{"formula": "InGaZnO₄ in the amorphous phase", "case": "Ga atom (neighbours O at 1.83, 1.85, 1.86 and 1.92 Å; nearest metal Zn at 2.89 Å; 6.32 Å from the defect) at an O vacancy holding one H (charge 0; as H on metal; the missing O was bonded to 3 In and 1 Zn; nearest metals In at 2.1 Å, Zn at 2.3 Å, In at 2.5 Å, In at 2.8 Å and Ga at 3.0 Å)", "xc": "LAK on r²SCAN geometries", "remark": "a learned potential made the glass; this form is never the stable one in HSE06", "spin-up minus spin-down s-electron count in the atomic PAW sphere [electrons]": -0.004, "atomic p spin population (PAW sphere) [electrons]": -0.003, "n_d↑ − n_d↓ in the atom's PAW sphere [electrons]": 0.006}